Simulation summary

interstitial O near the a-ZrO2/a-Al2O3 interface, z = 3.2 Å into a-ZrO2 (z = 0 at interface 2), nearest bonded atoms 2 O at q = +2 and 3 Zr at q = -2 by HSE06 (remark: one site in one model; a metastable level; the defect moves or rebonds away from this site; its depth differs with its charge; this method missed its lab check; includes rebonding) => vertical CTL (-1 → -2) referenced to the VBM of a-ZrO2 3.45 eV, E(q = -2, geometry of q = -1) − E(q = -2, relaxed geometry) 1.87 eV, vertical CTL (-2 → -1) referenced to the VBM of a-ZrO2 0.08 eV, E(q = -1, geometry of q = -2) − E(q = -1, relaxed geometry) 1.50 eV, ΔQ (-1/-2) 6.1 amu^½ Å